First-principles data

Compound & Space group & Theory & Result \\
\hline
BaHgGeSe4 & Ama2 & r²SCAN+rVV10 & EFG tensor eigenvalue V$_{zz}$ for Ba 5.38 ×10²¹ V/m²; (V$_{xx}$ − V$_{yy}$)/V$_{zz}$ at the Ba site 0.74; size of the Ba NMR quadrupolar coupling C$_{Q}$ 30.7 MHz; max. NQR freq. (Ba) 16.7 MHz; EFG tensor eigenvalue V$_{zz}$ for Ge -2.71 ×10²¹ V/m²; (V$_{xx}$ − V$_{yy}$)/V$_{zz}$ at the Ge site 0.57 \\
Sr$_{2}$NiZn$_{3}$ & Pmm2, No. 25 & DFT (r2SCAN) & EFG tensor eigenvalue V$_{zz}$ for Ni 2.03 ×10²¹ V/m²; (V$_{xx}$ − V$_{yy}$)/V$_{zz}$ at the Ni site 0.28; size of the Ni NMR quadrupolar coupling C$_{Q}$ 7.95 MHz; max. NQR freq. (Ni) 4.03 MHz \\
β-molybdenum monoboride & Cmcm, No. 63 & DFT (r2SCAN) & EFG tensor eigenvalue V$_{zz}$ for Mo 1.58 ×10²¹ V/m²; (V$_{xx}$ − V$_{yy}$)/V$_{zz}$ at the Mo site 0.36; size of the Mo NMR quadrupolar coupling C$_{Q}$ 0.840 MHz; max. NQR freq. (Mo) 0.246 MHz; EFG tensor eigenvalue V$_{zz}$ for B -0.18 ×10²¹ V/m²; (V$_{xx}$ − V$_{yy}$)/V$_{zz}$ at the B site 0.43 \\
C5H4AgN5O4 & P21/c & r²SCAN+rVV10 & EFG tensor eigenvalue V$_{zz}$ for Ag -18.2 ×10²¹ V/m²; (V$_{xx}$ − V$_{yy}$)/V$_{zz}$ at the Ag site 0.26 \\
La2InGaTe5 & Cmc21 & r²SCAN+rVV10 & EFG tensor eigenvalue V$_{zz}$ for In -0.67 ×10²¹ V/m²; (V$_{xx}$ − V$_{yy}$)/V$_{zz}$ at the In site 0.14; size of the In NMR quadrupolar coupling C$_{Q}$ 12.6 MHz; max. NQR freq. (In) 2.09 MHz; EFG tensor eigenvalue V$_{zz}$ for Ga -1.39 ×10²¹ V/m²; (V$_{xx}$ − V$_{yy}$)/V$_{zz}$ at the Ga site 0.74 \\
Hf$_{2}$CuN & Cmcm, No. 63 & DFT (r2SCAN) & EFG tensor eigenvalue V$_{zz}$ for Cu 4.97 ×10²¹ V/m²; (V$_{xx}$ − V$_{yy}$)/V$_{zz}$ at the Cu site 0.25; size of the Cu NMR quadrupolar coupling C$_{Q}$ 26.4 MHz; max. NQR freq. (Cu) 13.3 MHz; EFG tensor eigenvalue V$_{zz}$ for N -0.98 ×10²¹ V/m²; (V$_{xx}$ − V$_{yy}$)/V$_{zz}$ at the N site 0.61 \\
C$_{8}$H$_{28}$Cl$_{8}$N$_{4}$O$_{2}$Sn & P-1, No. 2 & r²SCAN+rVV10 & EFG tensor eigenvalue V$_{zz}$ for Sn -1.05 ×10²¹ V/m²; (V$_{xx}$ − V$_{yy}$)/V$_{zz}$ at the Sn site 0.72; EFG tensor eigenvalue V$_{zz}$ for O -13.8 ×10²¹ V/m²; (V$_{xx}$ − V$_{yy}$)/V$_{zz}$ at the O site 0.82; size of the O NMR quadrupolar coupling C$_{Q}$ 8.55 MHz; max. NQR freq. (O) 2.33 MHz \\
FeScO$_{3}$ & Pnma, No. 62 & r²SCAN+U & EFG tensor eigenvalue V$_{zz}$ for Fe 3.66 ×10²¹ V/m²; (V$_{xx}$ − V$_{yy}$)/V$_{zz}$ at the Fe site 0.70; EFG tensor eigenvalue V$_{zz}$ for Sc -4.71 ×10²¹ V/m²; (V$_{xx}$ − V$_{yy}$)/V$_{zz}$ at the Sc site 0.95; size of the Sc NMR quadrupolar coupling C$_{Q}$ 25.1 MHz; max. NQR freq. (Sc) 4.85 MHz \\
Cs$_{2}$Cd$_{2}$Po$_{2}$S & C2/m, No. 12 & r²SCAN+rVV10 & EFG tensor eigenvalue V$_{zz}$ for Po -30.6 ×10²¹ V/m²; (V$_{xx}$ − V$_{yy}$)/V$_{zz}$ at the Po site 0.59; EFG tensor eigenvalue V$_{zz}$ for S 13.6 ×10²¹ V/m²; (V$_{xx}$ − V$_{yy}$)/V$_{zz}$ at the S site 0.07; size of the S NMR quadrupolar coupling C$_{Q}$ 22.8 MHz; max. NQR freq. (S) 11.4 MHz \\
Ba$_{7}$TiN$_{6}$ & Pbcn, No. 60 & DFT (r2SCAN) & EFG tensor eigenvalue V$_{zz}$ for Ti 2.15 ×10²¹ V/m²; (V$_{xx}$ − V$_{yy}$)/V$_{zz}$ at the Ti site 0.20; size of the Ti NMR quadrupolar coupling C$_{Q}$ 12.8 MHz; max. NQR freq. (Ti) 2.74 MHz \\
Ni2Mn3Sb(PO4)6 & P1 & r²SCAN+U & EFG tensor eigenvalue V$_{zz}$ for Sb -2.23 ×10²¹ V/m²; (V$_{xx}$ − V$_{yy}$)/V$_{zz}$ at the Sb site 0.95; size of the Sb NMR quadrupolar coupling C$_{Q}$ 29.3 MHz; max. NQR freq. (Sb) 7.81 MHz \\
strontium phosphinate & C2/c, No. 15 & r²SCAN+rVV10 & EFG tensor eigenvalue V$_{zz}$ for Sr 4.37 ×10²¹ V/m²; (V$_{xx}$ − V$_{yy}$)/V$_{zz}$ at the Sr site 0.04; size of the Sr NMR quadrupolar coupling C$_{Q}$ 32.2 MHz; max. NQR freq. (Sr) 5.37 MHz; EFG tensor eigenvalue V$_{zz}$ for P -0.48 ×10²¹ V/m²; (V$_{xx}$ − V$_{yy}$)/V$_{zz}$ at the P site 0.85 \\